Computed values

HSE06 predicts that the (110) surface plane of Sc5Rh4Sn [P4/mmm] (film thickness 4.4 Å) (remark: doubtful: it includes the strain energy of another functional's geometry) has a surface energy γ of 1.47 J/m².

PET-MAD-S 1.6 (machine-learned potential) predicts that the (10-10) surface plane of In2Sn7 [P-31m] (film thickness 9.8 Å) has a surface energy γ of 0.33 J/m².

MACE-MPA-0 (machine-learned potential) gives the (10-10) surface plane of YGa3Al2 [P-3m1] (film thickness 3.9 Å) a surface energy γ of 0.97 J/m².

r2SCAN predicts that the (10-10) surface plane of Ti6CoS2 [P-62m] (film thickness 11.6 Å) (remark: doubtful) has a surface energy γ of 1.39 J/m².

r2SCAN predicts that the (110) surface plane of FeIr2Rh [Pmm2] (film thickness 4.3 Å) (remark: not the ground state; doubtful: it includes the strain energy of another functional's geometry) has a surface energy γ of 2.16 J/m².

rev-vdW-DF2 gives the (001) surface plane of scheelite-type calcium molybdate [I4_1/a] (film thickness 11.3 Å) (remark: doubtful: it includes the strain energy of another functional's geometry) a surface energy γ of 0.61 J/m².

SevenNet-0 (machine-learned potential) predicts that the (010) surface plane of SrCa2Te3 [Immm] (film thickness 16.1 Å) has a surface energy γ of 0.25 J/m².

HSEsol gives the (110) surface plane of Ti3AlO [Cmcm] (film thickness 5.8 Å) (remark: doubtful: it includes the strain energy of another functional's geometry) a surface energy γ of 2.32 J/m².